First-principles data

## Cd4HgTe2Se3 (Cm, #8)
GGA-PBEsol results
remark: doubtful: it relaxed to a cell whose proportions differ from the given one's by over 8%
calculated band gap: 0.0 eV

## AlGa4PAs4 (R3m, #160)
PBE0 results
calculated band gap: 2.4 eV

## Y2IrCu3 (R-3m, #166), constrained to the Y2IrNi3 lattice
HSE results
calculated band gap: 0.0 eV

## Pb2Sn2S3Te (Pmm2), -3.6% uniaxial strain along [100]
r²SCAN0 results
remark: doubtful
calculated band gap: 0.8 eV